- MgZnS2 in P-4m2, (112) surface: RPBE (remark: on (112), next to Mg and S) barrier to splitting gaseous H2 in RPBE 1.32 eV, transition-state energy for splitting H2 in RPBE 1.32 eV, energy of H2's fragments side by side in RPBE 1.19 eV
- iron cobalt boride (FeCo₃B₄) in Pm, no. 6, (012)-oriented surface: RPBE (remark: on the FeCoB2 side of (012), nearest to Fe) barrier to splitting gaseous H2 in RPBE 0.05 eV
- Mg-Ag-In compound Mg₄Ag₅In in P4/mmm, no. 123, (001)-oriented surface: RPBE (remark: on the In side of (001), nearest to In) barrier to splitting gaseous H2 in RPBE 1.23 eV, transition-state energy for splitting H2 in RPBE 1.23 eV, energy of H2's fragments side by side in RPBE 0.85 eV
- vanadium molybdenum silicide (VMo₄Si₃) in I4/mcm, no. 140, (110)-oriented surface: RPBE (remark: on (110)) barrier to splitting gaseous H2 in RPBE 0.00 eV
- zirconium copper antimonide (Zr₅CuSb₃) in P6₃/mcm, no. 193, (10-10)-oriented surface: RPBE (remark: on (10−10), with the saddle 0.04 eV below the gas) barrier to splitting gaseous H2 in RPBE 0.00 eV
- Ca-Pd-Au compound Ca₂Pd₅Au₁₂ in R-3m, no. 166, (10-11)-oriented surface: RPBE (remark: on (10−11), next to Pd) barrier to splitting gaseous H2 in RPBE 0.194 eV, barrier to splitting adsorbed H2 in RPBE 0.39 eV, transition-state energy for splitting H2 in RPBE 0.19 eV
- YPdAg in Cmcm, (130) surface: RPBE (remark: on (130), next to Y) barrier to splitting gaseous H2 in RPBE 0.15 eV, transition-state energy for splitting H2 in RPBE 0.15 eV
- nickel palladium silicide (NiPdSi) in P-62m, no. 189, (11-21)-oriented surface: RPBE (remark: on the NiSi side of (11−21), nearest to Ni) barrier to splitting gaseous H2 in RPBE 0.05 eV, barrier to splitting adsorbed H2 in RPBE 0.34 eV, transition-state energy for splitting H2 in RPBE 0.05 eV, energy of H2's fragments side by side in RPBE -0.24 eV
- rock-salt TaC in Fm-3m, (100) surface: RPBE (remark: on (100), next to C and Ta) barrier to splitting gaseous H2 in RPBE 0.81 eV, transition-state energy for splitting H2 in RPBE 0.81 eV, energy of H2's fragments side by side in RPBE 0.65 eV
- MgGa₂SiAs₄ in I-42m, no. 121, (102)-oriented surface: RPBE (remark: on (102), next to As and Ga) barrier to splitting gaseous H2 in RPBE 0.69 eV, transition-state energy for splitting H2 in RPBE 0.69 eV, energy of H2's fragments side by side in RPBE -0.01 eV
- lanthanum tin arsenide (La₂SnAs) in Cmcm, no. 63, (111)-oriented surface: RPBE (remark: on (111), next to La and Sn) barrier to splitting gaseous H2 in RPBE 0.347 eV, transition-state energy for splitting H2 in RPBE 0.35 eV, energy of H2's fragments side by side in RPBE 0.19 eV
- Ruddlesden–Popper Ba₃Zr₂O₇, (001)-oriented surface: RPBE (remark: on (001), next to Ba and O) barrier to splitting gaseous H2 in RPBE 0.23 eV, transition-state energy for splitting H2 in RPBE 0.23 eV, energy of H2's fragments side by side in RPBE 0.17 eV
- Mg-Pd-Cd-Tl compound Mg₂Pd₄CdTl in Pbam, no. 55, (201)-oriented surface: RPBE (remark: on (201), next to Pd) barrier to splitting gaseous H2 in RPBE 0.312 eV, transition-state energy for splitting H2 in RPBE 0.31 eV, energy of H2's fragments side by side in RPBE -0.26 eV